Simulation summary

At the DFT-r2SCAN level, GdNi$_{2}$As$_{2}$ (I4/mmm) shows an Im ε$_{inter}$ at ħω = 3 eV of 10 and an Im ε$_{inter}$ at ħω = 5 eV of 8.1.

According to r2SCAN+rVV10, La$_{6}$OsCl$_{10}$ (P-1) has an electron density-of-states effective mass of 4.8 m₀, an effective density of states in the conduction band at 300 K of 2.6e+20 cm⁻³, an energy of the next conduction band above the lowest one of 0.52 eV, a hole effective mass m$_{h}$* of 5.7 m₀, an effective hole mass for density of states calculations of 7.6 m₀ and an effective DOS N$_{v}$ (T = 300 K) of 5.3e+20 cm⁻³.

At the r2SCAN+rVV10 level, C22H20CuN4O6 (P-1) shows a volume of 9.3 Å^3/atom.

According to DFT-r2SCAN, Mo$_{2}$P$_{3}$ (C2/m) has a volume of 15.5 Å^3/atom.

According to DFT-r2SCAN, LaCu$_{6}$Au$_{6}$ (Immm) has an Im ε$_{inter}$ at ħω = 0.5 eV of 112, an Im ε$_{inter}$ at ħω = 0.75 eV of 80, an Im ε$_{inter}$ at ħω = 1 eV of 53, an Im ε$_{inter}$ at ħω = 1.25 eV of 29, an Im ε$_{inter}$ at ħω = 1.5 eV of 21 and an Im ε$_{inter}$ at ħω = 2 eV of 13.

At the r2SCAN shifted to the HSE06 gap level, NaPbVO5 (C2/c) shows a threshold energy for direct absorption of 1 per micrometer of 3.21 eV, a calculated excess of the optical onset over the energy gap of 0.36 eV, a threshold energy for direct absorption of 10 per micrometer of 3.89 eV, a coefficient of direct absorption for 589 nm light of 0.00 per μm and a theoretical maximum power conversion efficiency of a 0.5 μm thick solar cell from direct absorption of 2.6 %.

At the DFT-r2SCAN level, BaAg$_{2}$Al$_{3}$ (P6/mmm) shows a L* (CIELAB colour) of 83, an a* value of -1, a b* value of 9 and a C* of 9.

According to DFT-r2SCAN, cesium gadolinium sulfate (P-3) has a linear pressure coefficient of E$_{g}$ of 21.3 meV/GPa, a calculated dE_g/d ln V of -0.29 eV, a d ln M/d ln V of 0.00 and a bulk modulus of elasticity of 13.6 GPa.

At the DFT-r2SCAN level, YNi2Sn2 (C2/m) shows a Fermi-level DOS including spin-orbit effects of 0.65 per eV per atom.

At the DFT-r2SCAN level, K$_{2}$Be$_{2}$F$_{7}$ (C2/m) shows a net magnetic moment μ of 0.09 μB/atom.

At the r2SCAN+U level, Cs$_{2}$TlNiOF$_{5}$ (I4mm) shows an electric field gradient V$_{zz}$ at Ni of 5.36 ×10²¹ V/m², a η$_{Q}$(Ni) of 0.00, an abs(C$_{Q}$) for Ni of 21.0 MHz, a highest NQR transition frequency for Ni of 10.5 MHz, an electric field gradient V$_{zz}$ at O of 21.1 ×10²¹ V/m² and a η$_{Q}$(O) of 0.00.

According to r2SCAN with spin–orbit coupling, La$_{2}$Te$_{4}$O$_{11}$ (C2/c) has a valence-band spin splitting Δ$_{v}$ of 0.00 meV, a valence-band spin-splitting constant of 0.00 eV Å, a spin-splitting energy ΔE (CB) of 0.00 meV and a coefficient α of the linear-in-k spin splitting in the conduction band of 0.00 eV Å.

At the r2SCAN+rVV10 level, Cs$_{2}$SrBr$_{3}$Cl (Immm) shows an enthalpy of formation of -2.29 eV/atom.

According to DFT-r2SCAN, Ca$_{2}$PtO$_{4}$ (Pbca) has an electric field gradient V$_{zz}$ at Ca of -2.24 ×10²¹ V/m², a η$_{Q}$(Ca) of 0.83, an abs(C$_{Q}$) for Ca of 2.21 MHz and a highest NQR transition frequency for Ca of 0.438 MHz.

At the DFT-r2SCAN level, CaAuGaAl (Cmc2$_{1}$) shows a bulk modulus of 77 GPa.

According to DFT-r2SCAN, MgTaPt2 (Pmm2) has an average Bader volume of Mg of 5.2 Å³, an average Bader volume of Ta of 13.4 Å³ and an average Bader volume of Pt of 22.9 Å³.

According to DFT-r2SCAN, CeIrSi (P2$_{1}$3) has a largest magnetic moment from the spin density integrated over an atomic sphere of 0.92 μB and an energy of the lowest competing magnetic order relative to the lowest altermagnetic order of -1.7 meV per magnetic atom.

At the r2SCAN+rVV10 level, Cs$_{2}$NiVS$_{4}$ (C2/c) shows an E$_{hull}$ of 0.0 meV per atom, a cohesion energy of 4.20 eV/atom and a density of 3.75 g/cm^3.

At the DFT-r2SCAN level, MnRh3 (Pm-3m) shows an electric field gradient V$_{zz}$ at Mn of -0.79 ×10²¹ V/m², a η$_{Q}$(Mn) of 0.00, an abs(C$_{Q}$) for Mn of 6.30 MHz, a highest NQR transition frequency for Mn of 1.89 MHz, an electric field gradient V$_{zz}$ at Rh of -1.14 ×10²¹ V/m² and a η$_{Q}$(Rh) of 0.00.

According to DFT-r2SCAN, MgSnP$_{2}$O$_{7}$ (P-1) has an electric field gradient V$_{zz}$ at Mg of -2.91 ×10²¹ V/m², a η$_{Q}$(Mg) of 0.27, an abs(C$_{Q}$) for Mg of 14.0 MHz, a highest NQR transition frequency for Mg of 4.15 MHz, an electric field gradient V$_{zz}$ at Sn of 12.8 ×10²¹ V/m² and a η$_{Q}$(Sn) of 0.95.

According to r2SCAN+rVV10, C$_{7}$H$_{6}$ClNO$_{4}$S (P-1) has an electron effective mass m* of 8.80 m₀.

At the DFT-r2SCAN level, Ca$_{2}$LaGeN (P4/mmm) shows a solar energy absorption of an opaque layer of 63 %, a visible light transmission (VLT) through a 10 nm film of 40 %, a hyperbolic bandwidth of 0.00 eV and an average interband ε₂ between 800 and 2500 nm of 8.9.

According to DFT-HSE06, Sb$_{2}$Te (Cmcm) has a calculated band-gap energy of 0.00 eV.

According to r2SCAN+rVV10, Hg$_{2}$GeI$_{6}$ (C2/m) has an occupied I 5p band centre relative to the VBM of -1.77 eV.